Computed values

crystal; space group; case; functional; N-O bond distance at the defect site [Å]
monoclinic ZrO2; P21/c; (N_O + Mg_Zr) complex, q = 0, 3-coordinate O site, point group C1; HSE06 at r2SCAN's lattice; 1.357